Simulation summary

Task: estimate the DFT-HSE06 result for Re substituting for Ru in FeSi-type RuSi [P213] (1 in 16) (remark: doubtful: it includes the strain energy of another functional's geometry).
Answer: substitution energy E_sub 1.31 eV

Q: What does DFT-r2SCAN give for Ga substituting for Sn (site 2 of 3) in Ir5Sn7 [I4mm] (1 in 21)?
A: The substitution energy E_sub is 0.01 eV.

Task: estimate the DFT-PBEsol result for the Cd(Cu) defect in CuAg [R3̄m] (1/16 substitution).
Answer: substitution energy E_sub -0.37 eV

Q: What does DFT (LDA) give for As substituting for Se (site 5 of 8) in Ga3AlSe4 [P3m1] (1 in 24) (remark: doubtful: it includes the strain energy of another functional's geometry)?
A: The substitution energy E_sub is 1.44 eV.

Task: estimate the r2SCAN+rVV10 result for Ni substituting for Al in TaCo2Al [Fm-3m] (1 in 8) (remark: doubtful).
Answer: substitution energy E_sub 2.04 eV

Q: What does DFT-r2SCAN give for the Cr(Mo) defect (next to 12 Al) in Al₈Mo₂Ti [Cm] (1/10 substitution)?
A: The substitution energy E_sub is 1.21 eV.

Q: What does DFT-r2SCAN give for the Cu(Fe) defect (next to 3 Fe and 5 Si) in Fe₁₁Si₅ [Pm3̄m] (1/22 substitution)?
A: The substitution energy E_sub is 0.41 eV.

Task: estimate the DFT (LDA) result for the Pd(Ir) defect in Cu₄IrHf [F4̄3m] (1/4 substitution).
Answer: substitution energy E_sub -0.42 eV